Calculated properties

When Ag (Fm-3m) is measured, the bulk modulus is 103.6 GPa. PET-OMat-S (machine-learned potential) gives Ag a B0 of 87 GPa.